According to rev-vdW-DF2, solid Zr(C14H20OSi2)Br2 (C14H20OSi2 has SMILES C[Si](C)(O[Si](C)(C)[c-]1cccc1)[c-]1cccc1) (molecular crystal, space group P21/c, 4 formula units per primitive cell) (remark: this method missed its lab check on differences between like compounds; this functional's sublimation energies depend on the pseudopotentials) has an electronic energy change on sublimation (no vibrational terms) of 142.8 kJ mol⁻¹, an approximate solid-to-gas enthalpy change at 298 K (static energy change − 2RT) of 137.8 kJ mol⁻¹, a cohesive energy of the crystal relative to unrelaxed molecules of 146.9 kJ mol⁻¹ and a single-molecule energy change on optimisation in vacuo from the solid-state geometry of -4.1 kJ mol⁻¹.
According to HSE06-D3(BJ)//r²SCAN+rVV10, tetrakis(dimethylamido)hafnium adsorbed on a full inhibitor layer of pivalic acid (bound by tBuCOOH + OH* → C5H9O2* + H2O; 2.8 per nm²), less one molecule per cell, on amorphous SiO2 with 4.1 OH/nm² (1.45 nm² cell) (remark: not checked against measurements; one patch of a glass that a learned potential made; the slab has a lower form) has a non-dissociative adsorption energy (negative if bound) of -1.01 eV.
According to optB88-vdW//rev-vdW-DF2, the reaction Mo(N(CH3)2)4* → Mo(N(CH3)2)3* + N(CH3)2* on Mo(111) (remark: this method puts whole depositions too far uphill) has a reaction energy with each species adsorbed separately of -3.07 eV.
According to harmonic transition-state theory on r²SCAN+rVV10//rev-vdW-DF2, the decomposition of surface-bound CHCHC to surface-bound CCHC and hydrogen adatom on Rh(111) (remark: the same calculation in rev-vdW-DF2 missed its lab check on barriers; the slab's lower magnetic state isn't used) has a log10 of the forward rate coefficient in s⁻¹ at 200 °C of 6.4, a log10 of the forward rate coefficient in s⁻¹ at 300 °C of 7.6, a log10 of the forward rate coefficient in s⁻¹ at 400 °C of 8.4 and a log10 of the site-normalized backward rate constant in s⁻¹ at unit coverages, 300 °C of 8.2.
At the PBEsol level, HfGe2 [Cmcm] (r2SCAN structure, axes c < a < b) shows an average Fermi velocity of 6.47 ×10⁵ m/s.
According to B2GP-PLYP-D3(BJ)//ωB97X-D3(BJ), gaseous MeCp (name: methylcyclopentadienyl radical) has an AEA of 1.65 eV.
According to HSE06, Zr3O [R-3c] (r2SCAN structure) has an average Fermi velocity of 4.19 ×10⁵ m/s.
At the PBE0-D3(BJ) level, gaseous SnEt3 shows a dipole moment of 0.51 D, an energy of the highest-lying occupied molecular orbital of -5.19 eV, a theoretical H-L gap of 2.82 eV, a ZPVE of 508.8 kJ mol⁻¹, a standard entropy S° at 298 K of 457 J/(mol K) and a harmonic vibrational frequency of the most intense IR band of 3029 cm⁻¹.